- amorphous InGaZnO4 of low density (5.53 g/cm³), O atom (bonded to 1 Ga and 2 Zn at 1.84 to 1.93 Å), defect-free, quenched sample 5: r2SCAN (remark: such values missed their lab check; a learned potential made the glass) oxygen-17 quadrupolar coupling C_Q 5.37 MHz, EFG asymmetry parameter η 0.55